Calculated properties

[HISS] oxygen vacancy near the interface of germanium (001) with HfO2, 3.4 Å into the amorphous HfO2 from interface 1, the upper (001) face of Ge against HfO2, at a site bonded to 3 Hf (remark: one site in one model; shallow levels aren't counted; includes a wider rearrangement of the stack; the defect moves or rebonds away from this site; a lower structure may be missing): stable charge state at the Ge VBM = 2 e, q(E_F = E_C), Ge = 0.00 e
[rev-vdW-DF2 on r2SCAN+rVV10 geometries] amorphous TiO2 network, reaction Ti-O + CH3OH → Ti-OCH3 + H-O of one molecule with one Ti-O bond, at one 1.95 Å bond picked as typical, with the attacked Ti bonded to 6 O, and the leaving O to 3 Ti at angles of 107° and 135° to the bond (remark: barely checked against measurements; a learned potential made the glass; other bonds change too; probably about 0.2 eV too low, to judge by coupled cluster on molecules; the search is unsure in glasses with a metal; includes the molecule's move from another atom, where it may react more easily; the attacked bond doesn't fully break; a higher saddle may lie on the way): activation energy relative to the molecule's lowest-energy state next to the bond = 0.88 eV
[optB88-vdW//rev-vdW-DF2] Ru(CH2CHCHCH2)(CO)3(ads) → Ru(CH2CHCHCH)(CO)3(ads) + H(ads) on Ru(0001) at a NH precoverage of 7.5 nm⁻², 1.59 nm² cell (remark: the same calculation in rev-vdW-DF2 missed its lab check on clean surfaces' barriers; the layer has a lower arrangement that the search missed; it binds differently on the clean surface): transition-state energy relative to that on the clean surface, both referenced to the gas phase = 1.57 eV
[HSE06-D3(BJ)//r2SCAN+rVV10] β-ZrF4(100) with one added ZrF4 unit, ligand transfer F* + HBr → Br* + HF, which hands Br to the added Zr atom (originally bonded to 6 F), 1.54 nm² cell (remark: r2SCAN+rVV10 missed its lab check on barriers): activation barrier relative to the adsorbed state = 0.44 eV, transition-state energy relative to the separated reactants = -0.07 eV, reverse barrier from the adsorbed products = 0.24 eV
[r2SCAN on r2SCAN+rVV10 geometries] F/AlN(0001) at θ = 0.75 F per surface Al, surface Al atom (bonded to 3 N, and to O of the adsorbate; 1.7 Å below the adsorbate-free surface's top heavy atom) beside intact adsorbed EtOH, coverage 1.00 per nm² (remark: the slab has an unscreened polarization field; a bond of the surface opens): initial-state Bader charge of Al (no core hole) = 2.43 e, Bader charge on core-ionised Al, counting the hole's positive charge = 2.75 e
[HISS] interstitial C near the interface of SiO2 on the polar faces of 4H-SiC (model 3), 5.0 Å into the amorphous SiO2 from interface 2, the C face, (000-1), of 4H-SiC against SiO2, bonded to 1 O + 1 Si at charge +2, bonded to 1 O + 2 Si at charge -2, Fermi level at the VBM of 4H-SiC, against graphite (remark: one site in one model; includes a wider rearrangement of the stack; not checked against measurements): ΔE_f, charge state +1 = 4.08 eV, ΔE_f, charge state 0 = 4.38 eV, ΔE_f, charge state -1 = 8.30 eV
[DFT-HSE06] interstitial H near the interface of Al2O3 on Si(001), 0.5 Å into the amorphous Al2O3 from interface 1, the upper (001) face of Si against Al2O3, bonded to 1 O at charge +1, bonded to 1 Al at charge -1 (remark: one site in one model; its depth differs with its charge): net spin moment of the cell at charge +1 = 0.00 Bohr magnetons, shortest bond length of the H atom, to O, charge state +1 = 1.005 Å, Q(H) from IAO analysis, charge state +1 = 0.39 e
[rev-vdW-DF2] CH2CCHCCH/ScSi(010) (Sc/Si-terminated, axis convention c < a < b) (remark: this method missed its lab check on binding energies): Gibbs free energy change on adsorption (harmonic) at 200 °C and 10 Pa = -2.15 eV, Gibbs free energy change on adsorption (harmonic) at 300 °C and 10 Pa = -1.84 eV, Gibbs free energy change on adsorption (harmonic) at 400 °C and 10 Pa = -1.53 eV
[transition-state theory on r2SCAN+rVV10] silicon-rich hydrogenated amorphous silicon nitride (SiN:H) with 13% H (modelled as Si52N56H16), reaction Si-Si + HCl → Si-Cl + H-Si of one molecule with one Si-Si bond, at one 2.41 Å bond picked as typical, with the attacked Si bonded to 1 H, 2 N and 1 Si, and the leaving Si to 3 N and 1 Si at angles of 107°, 110° and 111° to the bond (remark: not checked against measurements; the glass is a bond-switching model; other bonds change too; may be several orders of magnitude too high; no tunnelling or back reaction): log₁₀ of the elementary-step rate constant in s⁻¹ once the molecule has reached the bond, at 25 °C = 1.8, reaction rate per bond at 25 °C in equilibrium with a gas reservoir at 1 bar (log10 of the value in s⁻¹) = -33.1
[TASK on r2SCAN geometries] B-doped GaP (F-43m, 7.7×10²⁰ cm⁻³, 3.12% of Ga sites substituted), periodic array of neutral dopants, at the undoped r2SCAN lattice, no spin-orbit coupling (remark: not checked against measurements): energy shift of the top of the valence band on doping, with the cores of the host atoms lined up = 0.011 eV, valence-band-edge spectral weight after doping = 98 %, B character of the VBM = 0.4 %, dopant-induced CB edge shift (host-core reference) = -0.046 eV, conduction-band-edge spectral weight after doping = 91 %, atom-projected weight of B at the conduction band edge E_C = 2.6 %
[PBEsol ΔSCF on r2SCAN+rVV10 geometries] (0001)-oriented wurtzite-phase ZnO, surface-hydroxylated to 5.6 bridging OH groups/nm², surface O atom (bonded to H and 2 Zn; accepting an H bond from O; 0.3 Å above the adsorbate-free surface's top heavy atom) beside intact adsorbed SiH2Cl2, coverage 0.92 per nm² (remark: its lab check passed, but had no case like this; the slab has an unscreened polarization field; the slab's own field lowers the top's lines by roughly 0.2 eV against the substrate's; at best metastable, as a reacted form is lower; a bond of the surface opens): BE(O 1s) relative to E_vac of the surface prior to adsorption (single-line experimental calibration) = 534.58 eV, O 1s relative binding energy (substrate line set to zero) = 1.06 eV
[DFT-r2SCAN] wurtzite Zn0.67Mg0.33O with 4.17% of the anions replaced by Se, stress-free, one quasi-random Zn32Mg16O46Se2 cell, single domain (remark: not checked against measurements): piezoelectric stress coefficient e33 = 1.42 C/m², piezoelectric stress coefficient e31 = -0.60 C/m², piezoelectric stress coefficient e15 = -0.44 C/m², effective piezoelectric stress coefficient e31,f of a clamped film = -1.36 C/m²